DFT results

hexagonal CePdSb (space group P63/mmc) by DFT (PBEsol) => ΔH_f -0.93 eV per atom
GeSeTe (space group P3m1), sheet, 1 layer by DFT-LDA => ΔH_f 0.02 eV per atom
tetragonal Hf4MnFe3 (space group P4/mmm) by DFT (PBEsol) => ΔH_f -0.30 eV per atom
orthorhombic NbPtGe (space group Pnma) by mBEEF (remark: doubtful: it includes the strain energy of another functional's geometry) => ΔH_f -0.66 eV per atom
monoclinic Hf2TiN2 (space group C2/m) by WC (remark: doubtful: it includes the strain energy of another functional's geometry) => ΔH_f -1.80 eV per atom
rhombohedral Mg4Au2In (space group R-3m) by r²SCAN+SOC (remark: doubtful: it includes the strain energy of another functional's geometry) => ΔH_f -0.43 eV per atom
monoclinic Sc4SbTe4 (space group C2/m) by DFT (PBEsol) => ΔH_f -1.20 eV per atom
hexagonal SrMg5 (space group P6/mmm) by MS-PBEl (remark: doubtful: it includes the strain energy of another functional's geometry) => ΔH_f -0.04 eV per atom
orthorhombic Ti5Sb (space group Cmmm) by HSE06 hybrid DFT (remark: doubtful: it includes the strain energy of another functional's geometry) => ΔH_f -0.27 eV per atom
triclinic V2WSiGe5 (space group P1) by HSE06 hybrid DFT => ΔH_f -0.14 eV per atom
tetragonal Ag6Al (space group I4/mmm) by DFT-LDA (remark: doubtful: it includes the strain energy of another functional's geometry) => ΔH_f -0.03 eV per atom
rhombohedral Ti3CrCN3 (space group R3m) by r2SCAN meta-GGA => ΔH_f -1.47 eV per atom
orthorhombic Sn4Cd4S4TeSe3 (space group Fmm2) by DFT (PBEsol) => ΔH_f -0.43 eV per atom
monoclinic Zr5TeS3 (space group Cm) by r2SCAN meta-GGA => ΔH_f -1.33 eV per atom
Ag2Pd4Al (space group P1) by HSE06 hybrid DFT (remark: doubtful: it includes the strain energy of another functional's geometry) => ΔH_f -0.41 eV per atom
orthorhombic YAgS2 (space group P212121) by MACE-MPA-0 (machine-learned potential) => ΔH_f -1.34 eV per atom